formula, space group, system, theory, remark, result, measured
NH3 on clean Cu2O(111), -, molecularly adsorbed at 0.81 per nm², RPA+rSE@PBEsol//r²SCAN+rVV10, -, binding energy to the surface (negative if bound) -1.71 eV, -
cubic Y2O3, Ia-3, "Cl on O's site next to a vacancy of O, in the lowest form on its migration path", r2SCAN meta-GGA, a rival form or path lies close; not checked against measurements, "V_rel (q = +3, EF = VBM) 14.0 Å3; V_rel (q = +3, EF = CBM) 27.0 Å3", -
a shorted capacitor of tetragonal (P4mm) BaTiO3 (001) between Ir(001) electrodes, -, "17 cation planes thick, ending in BaO, fcc Ir strained to fit the film, abrupt single-domain model, planes counted from the interface that the polarization points away from", r²SCAN+rVV10, not checked against measurements, out-of-plane polar off-centering of cations relative to anions in cation plane 13 0.18 Å; out-of-plane polar off-centering of cations relative to anions in cation plane 14 0.17 Å; out-of-plane polar off-centering of cations relative to anions in cation plane 15 0.18 Å; out-of-plane polar off-centering of cations relative to anions in cation plane 16 0.16 Å; out-of-plane polar off-centering of cations relative to anions in cation plane 17 0.21 Å, -
"initially bare Cu(111), after adsorbing 9.1 N per nm²", -, "removal of one surface atom as Cu(g), 0.66 nm² cell", r²SCAN+rVV10, "not checked against measurements; a rebuilt layer, which a real surface needn't reach; an upper bound; r2SCAN+rVV10's magnetism here may be an artefact", "ΔE_removal at the most favorable site found, with any ligands drawn from the surface 4.51 eV", -
amorphous phase of In-Ga-Zn-O with 1:3:6 cation stoichiometry, -, "Ga atom (neighbours O at 1.83, 1.85 and 1.87 Å; nearest metal Zn at 3.01 Å; 1.8 Å from the defect) with the most spin in its sphere at an O vacancy (charge +1; the missing O was bonded to 1 Ga and 3 Zn; nearest metals Zn at 1.8 Å, Ga at 1.8 Å, Zn at 2.4 Å, Zn at 2.7 Å and Zn at 3.3 Å)", HSE06 on r²SCAN geometries, not checked against measurements; a learned potential made the glass; this method's Ga and In couplings were 30 to 70% too small in two measured radicals; the isotropic part lacks core polarization; this form is never the stable one in HSE06, ⁶⁹Ga Fermi-contact hyperfine constant 1434 MHz; smallest-magnitude principal value of the ⁶⁹Ga hyperfine tensor 1367 MHz; intermediate-magnitude principal component of the gallium-69 hyperfine interaction 1368 MHz; gallium-69 principal hyperfine parameter A of largest magnitude 1566 MHz, -
[Ni(C3H5NO2S)(H2O)3] (solvent: water), -, "octahedral, triplet, ligand bound by 1 amine N, 1 carboxyl O and 1 thiol S; ligand, in any protonation state: L-cysteinate", B3LYP-D4/C-PCM with 12 explicit outer waters, -, mean nickel–amine nitrogen bond length 2.077 Å; average Ni–O bond distance for coordinated carboxy groups 2.156 Å; mean bond length from Ni to the ligand's thiol S 2.441 Å; average nickel–water bond length 2.146 Å; nHB donated to outer-shell waters 8; number of hydrogen bonds donated to the solute by outer-shell water molecules 7, -
"rearranged form of fluorinated rutile TiO2(110), with terminal F and bridging F, after adsorbing 1.7 HF per nm²", -, "removal of one surface atom as TiF4(g), 1.15 nm² cell", HSE06//r²SCAN+rVV10, "not checked against measurements; a rebuilt layer, which a real surface needn't reach; an upper bound; sensitive to the slab's thickness", "ΔE_removal at the most favorable site found, with any ligands drawn from the surface 1.62 eV", -
reaction Ir(acac)(CO)2(g) + 3 (CH3)2NNH2(g) → Ir(s) + 3 CH3NCH2(g) + 3 HCN(g) + 4 CO(g) + 13/2 H2(g), -, acac: acetylacetonate, rev-vdW-DF2, "this method missed its lab check, putting depositions too far uphill", "electronic energy of reaction 10.05 eV; ΔrG at 200 °C, pi = 1 bar for every gas -0.58 eV; ΔrG at 300 °C, pi = 1 bar for every gas -2.37 eV; ΔrG at 400 °C, pi = 1 bar for every gas -4.17 eV", -
zinc-blende SiGe, F-43m, "Pd on Si's site, an ordered alloy, net spin 1 μB at charge -1 and 0 μB at charge -2", DD-r²SCAN, the spin is unsure; such values missed their lab check, "PL FWHM (0 K, hole capture, initial charge -2) 0.10 eV", -
amorphous SiO2 surface bearing 4.1 OH groups per nm², -, "reaction O-H* + Mo(NMe2)4 → O-Mo(NMe2)3* + HNMe2 (Mo(NMe2)4 = tetrakis(dimethylamido)molybdenum) at a full inhibitor layer of acetic acid (bound by AcOH + OH* → C2H3O2* + H2O; 3.4 per nm²), in-plane cell area 1.45 nm²", rev-vdW-DF2//r²SCAN+rVV10, "not checked against measurements; from a constrained structure, not a true saddle; one patch of a glass that a learned potential made; the slab has a lower form", energy of the transition state with respect to the separated reactants 0.42 eV; activation barrier from the adsorbed state 1.03 eV, -
"beta-Si3N4 (0001) surface, 6.0 NH2/nm² + 6.0 NH/nm²", -, "reaction N-H* + Ti(NMe2)4 → N-Ti(NMe2)3* + HNMe2 (first ligand exchange), in-plane supercell area 1.50 nm²", r²SCAN+rVV10, this method missed its lab check on barriers, activation energy from the adsorbed state 1.20 eV; ETS − E(separated reactants) 0.33 eV; reverse reaction barrier relative to the adsorbed product state 0.46 eV, -
monoclinic gallium oxide, -, "(Si_Ga + O_i) complex, charge 0, spin 1/2, on the Ga site with 4 O at a mean 1.84 Å, about C1 symmetry, nucleus: O with 3 Ga at 1.81 to 1.94 Å, 4.43 Å from the atom with the most spin", HSE06 hybrid DFT, this charge is never the stable one, principal component of A(¹⁷O) with the smallest absolute value -8.21 MHz; ¹⁷O principal hyperfine coupling constant (middle by magnitude) -8.29 MHz; ¹⁷O principal hyperfine coupling constant (largest in magnitude) -17.3 MHz; core spin-polarisation contribution to A_iso(¹⁷O) 2.23 MHz, -
"P42/nmc-phase Hf0.5Zr0.5O2 whose cation sites are 6.25% Al and whose O sites are 1.56% vacant, the vacancies compensating the dopant", -, "coherent with the (001) plane of the polar phase at 0% biaxial strain, in its own most stable orientation, one SQS supercell (Hf15Zr15Al2O63)", r²SCAN+rVV10, "the tetragonal cell is distorted, and is tetragonal only on average; the atoms moved further after the cell was relaxed, which leaves some stress", effective number of nearest neighbors of O 3.1; mean bond length around O 2.103 Å, -
InTi2C MAX phase, -, r2SCAN-optimized geometry, DFT (PBEsol), -, "ρλ along the a axis at constant λ 14.6 ×10⁻¹⁶ Ω m²; product of bulk resistivity and electron mean free path for current along c, with constant mean free path 75.1 ×10⁻¹⁶ Ω m²; ratio λ/⟨σ⟩ of mean free path to direction-averaged conductivity (constant λ) 20.0 ×10⁻¹⁶ Ω m²", -
molecule of O2 occupying an interstice of the amorphous InGaZnO4 network, -, "void-edge site that at charge 0 holds triplet O2 bound end-on to In, O–In = 2.62 Å, distal O not bonded to a metal", HSE06 hybrid DFT, "a learned potential made the glass; not checked against measurements, and a related check on crystals missed; one site in one model; includes a lasting rearrangement of the glass", effective Hubbard correlation energy U of the defect -0.09 eV, -
"TiO2 (rutile phase, 8-f.u. supercell, 1 Ti replaced with Hf)", -, "commensurately strained (110) film on RuO2, P1 structure, indexed on the ideal rutile cell with a ≤ b", DFT (PBEsol), the same calculation in PBEsol on the r2SCAN+rVV10 structure missed its lab check; for one orientation of the dopants, electronic dielectric constant along a 7.04; ion-clamped dielectric constant along b 7.05; electronic (ion-clamped) permittivity along c 8.00, -
cyclo-[CH(SiH3)CHCHCHCH] on Si-terminated TaSi2(10-12), -, -, optB88-vdW//rev-vdW-DF2, "the same calculation in rev-vdW-DF2 missed its lab check; an adsorbed state has a lower form, perhaps behind a barrier; some starts fell apart, so it may be short-lived", "ΔE_ads (negative for stable adsorption) -1.11 eV; formation energy relative to SiH4(g), CH4(g) and H2(g) 4.86 eV", -
the gas-phase oxidative addition Ru(dmbd)(CO)2 + NH3 → RuH(dmbd)(NH2)(CO)2, -, "dmbd: 2,3-dimethylbutadiene", PBE0-D3(BJ)//ωB97X-D3(BJ) (ωB97X-V for some structures), "the same calculation in ωB97M-V missed its lab check on transition metals' reaction enthalpies; a species has a lower, rearranged form", heat of reaction ΔH at 298 K 43.3 kJ mol⁻¹, -
amorphous phase of In-Ga-Zn-O with 2:3:1 cation stoichiometry, -, "O atom (bonded to 3 In and 1 Ga; to 4 In without the defect; 2.84 Å from the defect) at interstitial H (charge -1; as H on metal; nearest metals Zn at 1.6 Å, Ga at 1.9 Å, Zn at 2.3 Å, Ga at 2.8 Å and Ga at 3.0 Å)", r2SCAN meta-GGA, such values missed their lab check; a learned potential made the glass; usually not the lowest form at this charge, C_Q (e²qQ/h) of ¹⁷O 1.60 MHz; electric field gradient asymmetry parameter 0.62, -
T-phase (P42/nmc) ZrO2 (001) film with 6 layers of metal ions and vacuum on both sides, -, "Miller indices referred to a 3.6 × 3.6 × 5.2 Å cell, 4 H2O adsorbed per 26 Å² surface cell on each side", LDA on r²SCAN+rVV10 geometries, not checked against measurements; it may have no barrier to the lower form; some molecules are loosely bound and turn easily; sensitive to the arrangement of H; only metastable, absolute difference in E_vac between the top and bottom surfaces 0.02 eV, -
silicon, -, Pt_Si defect, G0W0 from r²SCAN + r²SCAN relaxation energies, "not converged with the cell's size; spin-orbit coupling matters here, and is left out; less sure for a partly filled d or f shell; not checked against measurements", donor level (0/1+) above Ev 0.52 eV; acceptor level (1−/0) above Ev 0.97 eV, "Si (Fd-3m): defect level above the valence band 0.32 eV (for Pt, deep donor), defect level above the valence band 0.92 eV (for Pt, acceptor, upper of two levels)"
Σ51 (117)[1-10] symmetric tilt grain boundary in rock-salt MgO, -, -, r2SCAN meta-GGA, not checked against measurements, "work of separation W_sep to relaxed, clean crystal surfaces 2.24 J/m²; perfect-crystal cleavage energy for the planes of the boundary 4.29 J/m²", -
H:Ge(001)-2×1, -, "band of the antisymmetric Ge-H stretch of GeH2 bonded to two Ge (2 modes per cell) at the reacting site before the step H* + H* → H2(g) (with both atoms from the first of two neighbouring top atoms that aren't dimerised (GeH-H and GeH-H); each site atom also has an outer H), 2.6 nm² per periodic cell", DFT (PBEsol), -, average length of the stretching bonds 1.544 Å, -
gas-phase dissociative ionization e⁻ + WO2(NMe2)2 → WO2(NMe2) + NMe2⁺ + 2 e⁻, -, -, r²SCAN-D4//ωB97X-D3(BJ), "not checked against measurements; a ground state's spin is unsure; the ion is taken intact, though it has a lower isomer", reaction threshold energy from thermochemistry at 0 K 12.32 eV, -
w-AlN:Y with Y at 16.7% of cation sites, -, "(0001)-oriented film at +2% biaxial strain, single Al40Y8N48 special quasirandom structure", r²SCAN+rVV10, not checked against measurements, static dielectric constant perpendicular to c at fixed strain 9.49; static dielectric constant along c at fixed strain 11.93, -
amorphous Al2O3 surface bearing 7.2 OH groups per nm², -, "MoOF4 adsorbed on a full inhibitor layer of acetic acid (bound by AcOH + OH* → C2H3O2* + H2O; 5.4 per nm²), less one molecule per cell,, 1.11 nm² slab cell, gas phase at 10 Pa", transition-state theory on HSE06-D3(BJ)//r²SCAN+rVV10, not checked against measurements; a better pose may have been missed; one patch of a glass that a learned potential made; the reference layer relaxed to a lower form; the slab has a lower form; with estimated vibrations, "lg θeq for molecular adsorption at 400 °C, with no reactions considered -6.3", -
polar orthorhombic (Pca21) Hf0.5Zr0.5O2 with Ti on 6.25% of the cation sites, -, "(111) film at -2% biaxial strain, one quasi-random Hf15Zr15Ti2O64 cell, lowest unconstrained path found for polarization reversal in 32 formula units", HSE06 on r²SCAN+rVV10 geometries, -, theoretical band gap (at the transition state) 4.8 eV, -
amorphous HfO2 surface bearing 6.7 OH groups per nm², -, "reaction O-H* + SiMe3(NEt2) → O-SiMe3* + HNEt2 (SiMe3(NEt2) = (diethylamino)trimethylsilane), 1.19 nm² slab cell, gas phase at 10 Pa", transition-state theory on optB88-vdW//r²SCAN+rVV10, not checked against measurements; one patch of a glass that a learned potential made, activation energy from the local Arrhenius slope for gaseous product desorption at 250 °C 0.62 eV; base-10 logarithm of the product desorption rate constant in s⁻¹ at 250 °C 11.0, -
pristine Al(111), -, "surface Al atom (bonded to 6 Al, and to C of the adsorbate; 0.3 Å above the adsorbate-free surface's top heavy atom) beside intact adsorbed acetylacetone (enol), coverage 0.91 × 10¹⁴ cm⁻²", PBEsol ΔSCF on r²SCAN+rVV10 geometries, "its lab check passed, but had no case like this", Al 2p3/2 XPS peak position on a Fermi-referenced binding-energy scale calibrated with one measured line 72.65 eV; Al 2p3/2 BE shift from the substrate signal 0.00 eV, -
fcc Rh(111)/hcp Ti(0001)/fcc Rh(111) heterostructure with an Ti thickness of 4 atomic planes, -, "stack listed bottom to top, 16:13:16 surface unit cells, maximum strain 1%, twist between close-packed rows of successive crystals 14° then 14°, leads aligned", r²SCAN + Landauer transport, this method missed its lab check on sharp joins of pure metals; an idealized interface, specific resistance 2.45 fΩ m²; average probability of electron reflection 84.5 %; Landauer conductance per unit area 0.3447 ×10¹⁵ S/m², -
Σ29 (520)[001] symmetric tilt grain boundary in bcc Mo, -, -, r2SCAN meta-GGA, this method missed its lab check, EGB 2.178 J/m²; area-normalised excess volume 0.25 Å, -
a (100) superlattice of rutile TiO2 and ZrO2, -, "3 and 3 cation planes in turn, stress-free, space group P2, the ideal rutile cell's axes", PBEsol on r²SCAN+rVV10 geometries, not checked against measurements, ⟨Z*aa⟩ of O -2.89 e; bb component of the Born effective charge tensor averaged over O sites -2.92 e; mean O Born charge Z* parallel to the c axis -3.12 e, -